{"formula": "rubidium thorium uranium sulfide Rb2ThUS6", "sg": "P21/c", "xc": "r²SCAN+rVV10", "first-neighbor distance r(U–S) [Å]": 2.54, "first-neighbor distance r(Th–S) [Å]": 2.74, "first-neighbor distance r(Rb–S) [Å]": 3.44}
{"formula": "copper tin sulfide Cu4Sn7S16", "sg": "R3m", "xc": "r2SCAN", "first-neighbor distance r(Cu–S) [Å]": 2.22, "first-neighbor distance r(Sn–S) [Å]": 2.54}
{"formula": "L12-ordered NiPd3", "xc": "r2SCAN", "first-neighbor distance r(Ni–Pd) [Å]": 2.71}
{"formula": "Pd7Cu4Ag", "sg": "C2/m", "xc": "r2SCAN", "first-neighbor distance r(Pd–Cu) [Å]": 2.65, "Pd–Pd nearest-neighbor distance [Å]": 2.66, "first-neighbor distance r(Pd–Ag) [Å]": 2.72}
{"formula": "calcium iridium silver germanide Ca2Ir3AgGe4", "sg": "P-4m2", "xc": "r2SCAN", "first-neighbor distance r(Ir–Ge) [Å]": 2.42, "first-neighbor distance r(Ag–Ge) [Å]": 2.55, "first-neighbor distance r(Ca–Ir) [Å]": 3.25}
{"formula": "zinc orthotitanate", "sg": "Fd-3m", "xc": "r2SCAN", "first-neighbor distance r(Ti–O) [Å]": 1.84, "first-neighbor distance r(Zn–O) [Å]": 2.10}
{"formula": "CaPd2Zn", "sg": "R-3m", "xc": "r2SCAN", "first-neighbor distance r(Pd–Zn) [Å]": 2.58, "first-neighbor distance r(Ca–Pd) [Å]": 2.91}
{"formula": "intermetallic Sr2Au6Zn3", "sg": "R-3c", "xc": "r2SCAN", "first-neighbor distance r(Au–Zn) [Å]": 2.62, "first-neighbor distance r(Sr–Au) [Å]": 3.25}
{"formula": "F3ISn2", "sg": "C2221", "xc": "r2SCAN", "first-neighbor distance r(Sn–F) [Å]": 2.14, "first-neighbor distance r(Sn–I) [Å]": 3.40}
{"formula": "BaBrCl2In", "sg": "P21/m", "xc": "r²SCAN+rVV10", "first-neighbor distance r(In–Cl) [Å]": 2.95, "first-neighbor distance r(Ba–Cl) [Å]": 3.05, "first-neighbor distance r(Ba–Br) [Å]": 3.21}
{"formula": "C11H10N2O5S", "sg": "P-1", "xc": "r²SCAN+rVV10", "first-neighbor distance r(C–H) [Å]": 1.08, "first-neighbor distance r(C–O) [Å]": 1.21, "first-neighbor distance r(C–N) [Å]": 1.27, "C–C nearest-neighbor distance [Å]": 1.38, "first-neighbor distance r(O–S) [Å]": 1.42}
{"formula": "intermetallic FeCuZn", "sg": "Pbcm", "xc": "r2SCAN", "Fe–Fe nearest-neighbor distance [Å]": 2.48, "first-neighbor distance r(Cu–Zn) [Å]": 2.50}
{"formula": "manganese cobalt tin carbide Mn2CoSnC", "sg": "C2/m", "xc": "r2SCAN", "first-neighbor distance r(Co–C) [Å]": 1.98, "first-neighbor distance r(Mn–C) [Å]": 2.02, "first-neighbor distance r(Mn–Sn) [Å]": 2.77}
{"formula": "barium copper fluoride Ba2Cu3F10", "sg": "C2/m", "xc": "r2SCAN", "first-neighbor distance r(Cu–F) [Å]": 1.88, "first-neighbor distance r(Ba–F) [Å]": 2.67}
{"formula": "As4GeSiZn2", "sg": "I-4", "xc": "r2SCAN", "first-neighbor distance r(Si–As) [Å]": 2.37, "first-neighbor distance r(Ge–As) [Å]": 2.44, "first-neighbor distance r(Zn–As) [Å]": 2.45}
{"formula": "Ge2HfNa2O7", "sg": "P-1", "xc": "r2SCAN", "first-neighbor distance r(Ge–O) [Å]": 1.72, "first-neighbor distance r(Hf–O) [Å]": 2.03, "first-neighbor distance r(Na–O) [Å]": 2.32}
{"formula": "intermetallic Zr6PdZn", "sg": "I4/mmm", "xc": "r2SCAN", "first-neighbor distance r(Zr–Pd) [Å]": 2.93, "first-neighbor distance r(Zr–Zn) [Å]": 2.93, "Zr–Zr nearest-neighbor distance [Å]": 3.18}
{"formula": "intermetallic ZrTi2Ru", "sg": "Immm", "xc": "r2SCAN", "first-neighbor distance r(Ti–Ru) [Å]": 2.63, "first-neighbor distance r(Zr–Ru) [Å]": 2.81}
{"formula": "intermetallic La2RhGa3", "sg": "Cm", "xc": "r2SCAN", "first-neighbor distance r(Rh–Ga) [Å]": 2.52, "Ga–Ga nearest-neighbor distance [Å]": 2.57, "first-neighbor distance r(La–Rh) [Å]": 3.11, "first-neighbor distance r(La–Ga) [Å]": 3.16}
{"formula": "palladium indium phosphide Pd3In2P", "sg": "Cmcm", "xc": "r2SCAN", "first-neighbor distance r(Pd–P) [Å]": 2.39, "first-neighbor distance r(Pd–In) [Å]": 2.78}
{"formula": "cesium rubidium zirconium oxide CsRbZrO3", "sg": "C2/c", "xc": "r2SCAN", "first-neighbor distance r(Zr–O) [Å]": 1.93, "first-neighbor distance r(Rb–O) [Å]": 2.77, "first-neighbor distance r(Cs–O) [Å]": 3.06}
{"formula": "barium tungsten nitride Ba3WN4", "sg": "Pbca", "xc": "r2SCAN", "first-neighbor distance r(W–N) [Å]": 1.86, "first-neighbor distance r(Ba–N) [Å]": 2.69}
{"formula": "barium calcium silicide Ba2Ca3Si4", "sg": "C2/m", "xc": "r2SCAN", "Si–Si nearest-neighbor distance [Å]": 2.43, "first-neighbor distance r(Ca–Si) [Å]": 3.01, "first-neighbor distance r(Ba–Si) [Å]": 3.43}
{"formula": "lithium manganese chromium oxide Li2MnCr3O8", "sg": "C2/m", "xc": "r²SCAN+U", "first-neighbor distance r(Mn–O) [Å]": 1.91, "first-neighbor distance r(Cr–O) [Å]": 1.92, "first-neighbor distance r(Li–O) [Å]": 1.94}
{"formula": "intermetallic Sc2Ru3Al2", "sg": "C2/m", "xc": "r2SCAN", "Ru–Ru nearest-neighbor distance [Å]": 2.48, "first-neighbor distance r(Ru–Al) [Å]": 2.54, "first-neighbor distance r(Sc–Ru) [Å]": 2.71}
{"formula": "mercury cadmium selenide HgCdSe2", "sg": "Pmn21", "xc": "r²SCAN+rVV10", "first-neighbor distance r(Cd–Se) [Å]": 2.64, "first-neighbor distance r(Hg–Se) [Å]": 2.66}
{"formula": "intermetallic Mn2Fe3", "sg": "P4/mmm", "xc": "r2SCAN", "Fe–Fe nearest-neighbor distance [Å]": 2.47, "first-neighbor distance r(Mn–Fe) [Å]": 2.61}
{"formula": "PmTbIn2Te4", "sg": "P2/m", "xc": "r²SCAN+rVV10", "first-neighbor distance r(Tb–Te) [Å]": 3.10, "first-neighbor distance r(Pm–Te) [Å]": 3.15, "first-neighbor distance r(In–Te) [Å]": 3.35}
{"formula": "strontium tin selenide Sr2SnSe4", "sg": "P21/c", "xc": "r²SCAN+rVV10", "first-neighbor distance r(Sn–Se) [Å]": 2.50, "first-neighbor distance r(Sr–Se) [Å]": 3.10}
{"formula": "Ag5Au2Bi", "sg": "Immm", "xc": "r2SCAN", "first-neighbor distance r(Ag–Au) [Å]": 2.78, "Bi–Bi nearest-neighbor distance [Å]": 3.02}
{"formula": "Sc3PtAl3Si2", "sg": "P-62m", "xc": "r2SCAN", "first-neighbor distance r(Al–Si) [Å]": 2.56, "first-neighbor distance r(Pt–Al) [Å]": 2.59, "first-neighbor distance r(Sc–Pt) [Å]": 2.78}
{"formula": "copper disulfide", "sg": "Pa-3", "xc": "r²SCAN+rVV10", "S–S nearest-neighbor distance [Å]": 2.02, "first-neighbor distance r(Cu–S) [Å]": 2.44}